First-principles data

crystal	space group	case	method	remark	electron effective mass [m₀]
YIn2GaO6	R3, #146	-	PBE	-	0.25
LaLuTa2O8	C2, #5	+1% biaxial strain parallel to (001)	PBE	doubtful	1.57
KMoS2	P-1	-1% uniaxial strain along [100]	PBE	-	0.58
W3MoO12	I4mm, #107	+1.6% strain along the [001] axis, no transverse cell relaxation	MS2	-	0.24
MgO	Fm-3m, #225	under 6 GPa	PBE	-	0.35
ZnCdSc4Se8	C2, #5	-	PBEsol	-	1.22
AlB3N4	P-4m2, #115	-	PBE	-	0.48
Li2HfWO6	R3, #146	ε_[0001] = +1.2%, uniaxial	PBE	doubtful	1.29
Na3CuO3	P42/mnm	+0.75% biaxial strain in the (110) plane	LDA	doubtful	2.19
LiNO3	R-3c, #167	-	r2SCAN	-	3.82
BC2P	Pmm2, #25	-	revPBE	-	0.48
HfZrO4	P21/m	+3.38% shear strain between [001] and [010]	PBE	-	0.90